Simulation summary

[r2SCAN] a Si dangling bond (backed by three C) near the interface of SiO2 on 4H-SiC(11-20), 0.8 Å into the 4H-SiC from interface 2, total charge +1, reaction: Si-H + H in a bond of the channel → bare Si + H2 (remark: one path at one site in one model; an end point may not be fully relaxed; the same calculation in HSE06 missed its lab check): energy of the final state relative to the neutral dangling bond alone, H2 in the gas and a hole at the valence edge of 4H-SiC = -0.76 eV